Computed values

Crystal, Space group, Functional, Direct absorption onset at α = 1 μm⁻¹ [eV], Calculated absorption onset relative to the band gap [eV], Direct absorption onset at α = 10 μm⁻¹ [eV], α_dir(589 nm) [per μm], Photovoltaic efficiency limit of a 0.5 μm film from direct optical transitions [%]
SrMg2Ga2N4, Cm, r²SCAN shifted to the HSE06 gap, 3.03, 0.04, 3.92, 0.00, 4.2
NpRb2CsO5, Immm, r²SCAN shifted to the HSE06 gap, 4.08, 0.99, 4.11, 0.00, 0.6